| formula | symmetry | case | functional | result |
|---|---|---|---|---|
| AcO6Rb3Sb2 | P-3m1 | Sb-121 Moessbauer spectrometry | DFT (r2SCAN) | δ(Sb) relative to InSb 0.58 mm/s; quadrupolar coupling constant at the Sb nucleus 13.41 mm/s; electric field gradient V_zz at Sb -30.6 ×10²¹ V/m²; EFG asymmetry (Sb) 0.00 |
| K8Sb2Po | Immm | 121Sb Mössbauer spectrum | r2SCAN+rVV10 | δ(Sb) relative to InSb 1.10 mm/s; quadrupolar coupling constant at the Sb nucleus 2.43 mm/s; electric field gradient V_zz at Sb -5.55 ×10²¹ V/m²; EFG asymmetry (Sb) 0.17 |
| In3SbTe2 | P-3m1 | 121Sb Mössbauer spectrum | r2SCAN+rVV10 | δ(Sb) relative to InSb -0.61 mm/s; quadrupolar coupling constant at the Sb nucleus -0.36 mm/s |
| K3Mg2O6Sb | C2/m | Sb-121 Moessbauer spectrometry | DFT (r2SCAN) | δ(Sb) relative to InSb 7.55 mm/s; quadrupolar coupling constant at the Sb nucleus -1.63 mm/s; electric field gradient V_zz at Sb 3.71 ×10²¹ V/m²; EFG asymmetry (Sb) 0.05 |
| Sc2CoSb | P21/m | 121Sb Mössbauer spectrum | DFT (r2SCAN) | δ(Sb) relative to InSb 1.76 mm/s; quadrupolar coupling constant at the Sb nucleus -3.78 mm/s; electric field gradient V_zz at Sb 8.63 ×10²¹ V/m²; EFG asymmetry (Sb) 0.23 |
| Ca2Ga2Rh5Sb | P4/mbm | Sb-121 Moessbauer spectrometry | DFT (r2SCAN) | δ(Sb) relative to InSb 2.32 mm/s; quadrupolar coupling constant at the Sb nucleus -4.45 mm/s; electric field gradient V_zz at Sb 10.2 ×10²¹ V/m²; EFG asymmetry (Sb) 0.00 |
| AsMgO6Sb | P-31c | Sb-121 Moessbauer spectrometry | DFT (r2SCAN) | δ(Sb) relative to InSb 8.06 mm/s; quadrupolar coupling constant at the Sb nucleus -2.98 mm/s; electric field gradient V_zz at Sb 6.80 ×10²¹ V/m²; EFG asymmetry (Sb) 0.00 |
| Hf4C2Sb | Cmcm | 121Sb Mössbauer spectrum | DFT (r2SCAN) | δ(Sb) relative to InSb 2.14 mm/s; quadrupolar coupling constant at the Sb nucleus 5.11 mm/s; electric field gradient V_zz at Sb -11.7 ×10²¹ V/m²; EFG asymmetry (Sb) 0.47 |
| LaOSbTe2 | P4/nmm | Sb-121 Moessbauer spectrometry | r2SCAN+rVV10 | δ(Sb) relative to InSb -4.91 mm/s; quadrupolar coupling constant at the Sb nucleus 2.45 mm/s; electric field gradient V_zz at Sb -5.60 ×10²¹ V/m²; EFG asymmetry (Sb) 0.00 |
| Sr6SbAs2I3 | C2/m | 121Sb Mössbauer spectrum | r2SCAN+rVV10 | δ(Sb) relative to InSb 1.55 mm/s; quadrupolar coupling constant at the Sb nucleus -2.25 mm/s; electric field gradient V_zz at Sb 5.14 ×10²¹ V/m²; EFG asymmetry (Sb) 0.01 |
| AlNi9Sb2 | P4/mmm | Sb-121 Moessbauer spectrometry | DFT (r2SCAN) | δ(Sb) relative to InSb 2.89 mm/s; quadrupolar coupling constant at the Sb nucleus -1.05 mm/s; electric field gradient V_zz at Sb 2.40 ×10²¹ V/m²; EFG asymmetry (Sb) 0.00 |
| BaSb2Yb2 | P-3m1 | Sb-121 Moessbauer spectrometry | r2SCAN+rVV10 | δ(Sb) relative to InSb 1.52 mm/s; quadrupolar coupling constant at the Sb nucleus -0.73 mm/s; electric field gradient V_zz at Sb 1.67 ×10²¹ V/m²; EFG asymmetry (Sb) 0.00 |
| Ti10Ga3Sb3 | P-62m | 121Sb Mössbauer spectrum | DFT (r2SCAN) | δ(Sb) relative to InSb 2.20 mm/s; quadrupolar coupling constant at the Sb nucleus -4.73 mm/s; electric field gradient V_zz at Sb 10.8 ×10²¹ V/m²; EFG asymmetry (Sb) 0.95 |
| GaMoO6Sb | P4_2nm | Sb-121 Moessbauer spectrometry | DFT (r2SCAN) | δ(Sb) relative to InSb 7.15 mm/s; quadrupolar coupling constant at the Sb nucleus -2.13 mm/s; electric field gradient V_zz at Sb 4.85 ×10²¹ V/m²; EFG asymmetry (Sb) 0.34 |
| BiS5SbSr2 | Cmc2_1 | Sb-121 Moessbauer spectrometry | r2SCAN+rVV10 | δ(Sb) relative to InSb -7.48 mm/s; quadrupolar coupling constant at the Sb nucleus 2.93 mm/s; electric field gradient V_zz at Sb -6.69 ×10²¹ V/m²; EFG asymmetry (Sb) 0.85 |
| Sc4SiSb | C2/c | 121Sb Mössbauer spectrum | DFT (r2SCAN) | δ(Sb) relative to InSb 1.80 mm/s; quadrupolar coupling constant at the Sb nucleus -3.50 mm/s; electric field gradient V_zz at Sb 7.97 ×10²¹ V/m²; EFG asymmetry (Sb) 0.76 |